DFT results

α-aluminum(III) oxide (space group R-3c, No. 167), La replacing Al (La(Al)), charge +2, spin 1, about C1 symmetry, nucleus: Al with 6 O at 1.84 to 1.98 Å, 1.88 Å from the atom with the most spin; PBEsol on HSE06 geometries (remark: the sign means little, as η is near 1); ²⁷Al C_Q 1.57 MHz
aluminium nitride, Ge replacing N (Ge(N)), charge +2, spin 3/2, about C3v symmetry, nucleus: Al with 4 N at 1.86 to 2.11 Å, 1 Ge at 2.44 Å and 3 Al at 2.61 Å, 2.44 Å from the atom with the most spin; r2SCAN on HSE06 geometries; ²⁷Al C_Q 12.3 MHz; spin density integrated over the atom's Voronoi cell 0.067 electrons